formula, space group, method, formation energy from the elements [eV atom⁻¹]
hafnium titanium oxide (HfTi2O5), "C2/c, no. 15", r²SCAN+U, -3.39
half-Heusler LiMgSb, "F-43m, no. 216", r²SCAN+rVV10, -0.68
NbS3, P21/m, r²SCAN+rVV10, -0.92
magnesium manganese vanadium oxide (Mg5MnV2O8), "I2_12_12_1, no. 24", r²SCAN+U, -2.67
cobalt vanadium oxide (Co2VO5), "Pnnm, no. 58", r²SCAN+U, -1.68
copper cobalt chromium telluride (CuCoCr2Te6), "I4_1/amd, no. 141", r²SCAN+rVV10, -0.28
AlTaSiO6, I41md, HSE06 hybrid DFT, -2.87
copper gallium tantalum selenide (Cu2Ga2TaSe5), "P1, no. 1", r²SCAN+rVV10, -0.57
Pd3InAs3, Pca21, r²SCAN+rVV10, -0.36
ZnCo3Fe7GeO16, "P1, no. 1", r²SCAN+U, -1.63
ZnAl2SiN4, "I-42m, no. 121", r2SCAN meta-GGA, -1.29
Na2MgMn2P2F2, "P-3m1, no. 164", r2SCAN meta-GGA, -1.53